DFT results

Crystal	Space group	System	Method	Remark	Result
Mg3ZnBi2Sb2N8	P1	-	GGA-PBEsol	doubtful	hole mass (harmonic mean over directions) 0.945 m_e
orthorhombic LaGaSe2	Pmn21, no. 31	point defect V_La^{0}, 32-atom cell, from the pure elements	r²SCAN+D3(BJ)	-	formation energy 6.57 eV
Ga4PAs2Sb	Amm2	Se substituting for P, 1 in 4	HSE	-	calculated gap between filled and empty levels 0.000 eV; calculated widest gap near the Fermi level 0.244 eV
tetragonal Ir5ZnAl4	P4/mmm, no. 123	-	r²SCAN+D3(BJ)	-	formation energy -0.93 eV/atom
Ti4SnC2P	P-6m2	W substituting for Ti (site 2 of 2), 1 in 16	GGA-PBEsol	-	density of states within about 0.4 eV of the Fermi level 0.379 states/eV per atom
HfNb2V3N6	P3m1	neutral Hf vacancy, 48-atom cell	HSE	-	density of states within about 0.4 eV of the Fermi level 0.231 states/eV per atom
delafossite CuAlO2	R-3m	W substituting for Al, 1 in 13	r²SCAN	-	substitution energy 6.23 eV
monoclinic ScIn2GaN4	C2/m, no. 12	-	GGA-PBEsol	-	volume 11.5 Å³/atom
NiBi2	Pa-3	(110) surface, 9.2 Å film	GGA-PBEsol	-	surface energy 0.59 J/m2
orthorhombic Al4P3As	Pmm2, no. 25	point defect Pb_Al (next to 4 P), 1 in 16	HISS	-	calculated widest gap near the Fermi level 1.334 eV; calculated gap between filled and empty levels 0.377 eV; net spin moment of the cell 1 μB; largest spin moment on one atom 0.125 μB
triclinic V3GaO8	P1, no. 1	point defect P_O (site 6 of 8), 1 in 24	HSE	doubtful: the cells may differ in a second way, such as a distortion that only some of them made, so their differences needn't come from the stated change	calculated widest gap near the Fermi level 1.141 eV; calculated gap between filled and empty levels 1.141 eV; largest spin moment on one atom 1.457 μB
In4GaAl3N8	P3m1	Sn substituting for Al (site 3 of 3), 1 in 9	GGA-PBEsol	-	substitution energy 3.24 eV
ZrTe	-	film, in (110) orientation,, about 10 Å thick, with S for the outermost Te	DFT-LDA	-	work function 3.89 eV
triclinic Pb7S2Se2Te3	P-1, no. 2	point defect Pb_Se^{0}, 28-atom cell, from the pure elements	GGA-PBEsol	-	formation energy 2.64 eV
rhombohedral Sc5AgSe6S2	R3m, no. 160	-	r²SCAN	-	volume 24.5 Å³/atom
tetragonal KNa2VO4	I-42m, no. 121	(1 0 0) surface plane, 5.7 Å film	vdW-DF-cx	-	ionization energy 5.41 eV